First-principles data

We ran r2SCAN meta-GGA on MgAg3Al [P4/mmm] and found that its magnetic moment per atom is 0.0 μB per atom.
When CaMg17Zn18Se18S18 [P3m1] is calculated with r²SCANh, the magnetic moment per atom is 0.0 μB per atom.
We ran r²SCAN+rVV10 on 2H-NbTe2 [P63/mmc] (remark: the magnetic order is undecided) and found that its magnetic moment per atom is 0.0 μB per atom.
When Ca4BiBr5 [Cmmm] is calculated with r²SCAN+rVV10, the magnetic moment per atom is 0.0 μB per atom.
We ran r²SCAN+rVV10 on MgGa2Te4 [I-4, #82] and found that its magnetic moment per atom is 0.0 μB per atom.
We ran r2SCAN meta-GGA on Y4Zn3In [Im-3m, #229] and found that its magnetic moment per atom is 0.0 μB per atom.
When Y2SeS [R3m, #160] is calculated with GGA-PBEsol, the magnetic moment per atom is 0.0 μB per atom.
We ran r2SCAN meta-GGA on ErCoGe2 [Cmcm, #63] (remark: 4f moments left out) and found that its magnetic moment per atom is 0.0 μB per atom.
We ran r²SCAN+U on thortveitite-type Mn2V2O7 and found that its magnetic moment per atom is 0.9 μB per atom.
When AgIn5S8 [Pmma, #51] is calculated with r2SCAN meta-GGA, the magnetic moment per atom is 0.0 μB per atom.
We ran r2SCAN meta-GGA on V2W4Mo3 [I4/mmm, #139] and found that its magnetic moment per atom is 0.0 μB per atom.
We ran r²SCAN+rVV10 on K3Tl3Bi2 [Cmcm] and found that its magnetic moment per atom is 0.0 μB per atom.
We ran r2SCAN meta-GGA on Be35NiSe36 [P1, #1] and found that its magnetic moment per atom is 0.0 μB per atom.
We ran r2SCAN meta-GGA on ScZr3O [Pm-3m, #221] and found that its magnetic moment per atom is 0.0 μB per atom.
We ran r²SCAN+rVV10 on Zr5CuPb3 [P63/mcm] and found that its magnetic moment per atom is 0.0 μB per atom.
We ran r²SCAN+rVV10 on Li2BaMg3 [P6/mmm, #191] and found that its magnetic moment per atom is 0.1 μB per atom.
When AgCu2SbS4 [I-42m, #121] is calculated with r2SCAN meta-GGA, the magnetic moment per atom is 0.0 μB per atom.
When Rb2Sn2Te3 [C2/c, #15] is calculated with r²SCAN+rVV10, the magnetic moment per atom is 0.0 μB per atom.
When AgNO2 [Imm2, #44] is calculated with r²SCAN+rVV10, the magnetic moment per atom is 0.0 μB per atom.
We ran r²SCAN+U on Mn16O3TeF24 [I222, #23] and found that its magnetic moment per atom is 0.0 μB per atom.
We ran HSE06+D3 on Pt4Te3I4 [P-1, #2] and found that its magnetic moment per atom is 0.0 μB per atom.
When LaPtAl [Pnma] is calculated with r2SCAN meta-GGA, the magnetic moment per atom is 0.0 μB per atom.
When Co8Ni23In [P4/mmm, #123] is calculated with r2SCAN meta-GGA (remark: the magnetic order is undecided), the magnetic moment per atom is 1.0 μB per atom.
We ran MS2 on Sc17Ru9Hg9 [P4mm, #99] and found that its magnetic moment per atom is 0.0 μB per atom.